Calculated properties

Q: What does binary-encounter-Bethe (BEB) theory on G0W0 levels//ωB97X-D3(BJ) give for gaseous ClO3 (name: chlorine trioxide) (remark: not checked against measurements)?
A: The electron energy at the peak of the ionisation cross section is 100 eV.

Q: What does binary-encounter-Bethe (BEB) theory on G0W0 levels//ωB97X-D3(BJ) give for gaseous Ba(OH) (name: hydroxobarium) (remark: not checked against measurements; too low, as an outer core shell is left out)?
A: The electron energy at the peak of the ionisation cross section is 36 eV.

Q: What does binary-encounter-Bethe (BEB) theory on G0W0 levels//ωB97X-D3(BJ) give for gaseous SbBr2(NH2) (name: amidodibromoantimony) (remark: not checked against measurements)?
A: The electron energy at the peak of the ionisation cross section is 61 eV.

Task: estimate the binary-encounter-Bethe (BEB) theory on Hartree-Fock orbitals with an ωB97M-V threshold result for gaseous MgCl(NEtMe) (name: chloro(ethylmethylamido)magnesium) (remark: not checked against measurements).
Answer: electron energy at the peak of the ionisation cross section 70 eV

Task: estimate the binary-encounter-Bethe (BEB) theory on G0W0 levels//ωB97X-D3(BJ) result for gaseous BH3(NH3) (name: amminetrihydridoboron) (remark: not checked against measurements).
Answer: electron energy at the peak of the ionisation cross section 68 eV

Q: What does binary-encounter-Bethe (BEB) theory on G0W0 levels//ωB97X-D3(BJ) give for gaseous SiCl3(dmae) (name: trichloro(2-dimethylaminoethoxy)silane) (remark: not checked against measurements)?
A: The electron energy at the peak of the ionisation cross section is 74 eV.

Q: What does binary-encounter-Bethe (BEB) theory on Hartree-Fock orbitals with an ωB97M-V threshold give for gaseous As(NHMe)3 (name: tris(methylamino)arsine) (remark: not checked against measurements)?
A: The electron energy at the peak of the ionisation cross section is 74 eV.

Task: estimate the binary-encounter-Bethe (BEB) theory on G0W0 levels//ωB97X-D3(BJ) result for gaseous InFI (name: fluoroiodoindium) (remark: not checked against measurements).
Answer: electron energy at the peak of the ionisation cross section 70 eV

Task: estimate the binary-encounter-Bethe (BEB) theory on G0W0 levels//ωB97X-D3(BJ) result for gaseous SiMe2(SH) (name: dimethyl(sulfanyl)silicon) (remark: not checked against measurements).
Answer: electron energy at the peak of the ionisation cross section 63 eV

Q: What does binary-encounter-Bethe (BEB) theory on G0W0 levels//ωB97X-D3(BJ) give for gaseous NEtMe2 (name: ethyldimethylamine) (remark: not checked against measurements)?
A: The electron energy at the peak of the ionisation cross section is 74 eV.

Q: What does binary-encounter-Bethe (BEB) theory on G0W0 levels//ωB97X-D3(BJ) give for gaseous SnEt2 (name: diethyltin) (remark: not checked against measurements)?
A: The electron energy at the peak of the ionisation cross section is 64 eV.

Task: estimate the binary-encounter-Bethe (BEB) theory on G0W0 levels//ωB97X-D3(BJ) result for gaseous GeHBr2 (name: dibromogermyl radical) (remark: not checked against measurements).
Answer: electron energy at the peak of the ionisation cross section 58 eV

Q: What does binary-encounter-Bethe (BEB) theory on G0W0 levels//ωB97X-D3(BJ) give for gaseous TeS2 (name: tellurium disulfide) (remark: not checked against measurements)?
A: The electron energy at the peak of the ionisation cross section is 55 eV.

Task: estimate the binary-encounter-Bethe (BEB) theory on G0W0 levels//ωB97X-D3(BJ) result for gaseous Al(CH2SiMe3)Cl2 (name: dichloro(trimethylsilylmethyl)aluminium) (remark: not checked against measurements).
Answer: electron energy at the peak of the ionisation cross section 68 eV

Task: estimate the binary-encounter-Bethe (BEB) theory on G0W0 levels//ωB97X-D3(BJ) result for gaseous BeH2 (name: beryllium dihydride) (remark: not checked against measurements).
Answer: electron energy at the peak of the ionisation cross section 56 eV

Task: estimate the binary-encounter-Bethe (BEB) theory on G0W0 levels//ωB97X-D3(BJ) result for gaseous GeH(OH)3 (name: trihydroxygermane) (remark: not checked against measurements).
Answer: electron energy at the peak of the ionisation cross section 87 eV